DFT results

| formula | case | method | result |
|---|---|---|---|
| hydroxyl-terminated α-Al2O3(0001), 15.3 bridging OH per nm² | reaction O-H* + O-SiH(NMe2)2* → (O)2SiH(NMe2)* + HNMe2 (later ligand exchange; following O-H* + SiH(NMe2)3 → O-SiH(NMe2)2* + HNMe2; the grafted Si is bonded to one O of the surface), 1.37 nm² surface cell | r²SCAN+rVV10 | TS distance between the H and N atoms that become bonded 1.07 Å; TS distance between the Si and O atoms that become bonded 2.01 Å; d(O–H) at the TS (bond cleaved) 1.53 Å; d(Si–N) at the TS (bond cleaved) 1.95 Å; lower bound on the TS imaginary frequency 818 cm-1 |
| pristine Al(111) surface | reaction NH3 → NH2* + H* (dissociative adsorption), 1.10 nm² surface cell | r²SCAN+rVV10 | d(H–N) at the TS (bond cleaved) 1.57 Å; lower bound on the TS imaginary frequency 1261 cm-1 |
| dimerized silicon (100)-(2×1) whose dimers each carry one hydrogen atom and one OH group, the latter always on the same side of the row | reaction O-H* + O-SiH(NMe2)2* → (O)2SiH(NMe2)* + HNMe2 (later ligand exchange; following O-H* + SiH(NMe2)3 → O-SiH(NMe2)2* + HNMe2; the grafted Si is bonded to one O of the surface), 1.18 nm² supercell | r²SCAN+rVV10 | saddle-point distance R(H···N) of the bond formed in the reaction 1.04 Å; saddle-point distance R(Si···O) of the bond formed in the reaction 2.26 Å; TS bond length of the scissile O-H bond 1.73 Å; TS bond length of the scissile Si-N bond 1.90 Å |
| bare W(110) | reaction NMe2* + H* → HNMe2 (ligand's removal by adsorbed hydrogen; following HNMe2 → NMe2* + H*), 1.13 nm² cell | r²SCAN+rVV10 | TS distance between the H and N atoms that become bonded 1.44 Å; length of the shortest of 3 scissile H–W bonds in the TS geometry 1.98 Å; TS bond length r(H–W), longest of 3 bonds broken in the reaction 2.61 Å; TS bond length of the shorter of the two N–W bonds that are cleaved 2.11 Å; R(N-W) in the transition-state geometry, longer of the two bonds broken 3.64 Å; lower bound on the TS imaginary frequency 1342 cm-1 |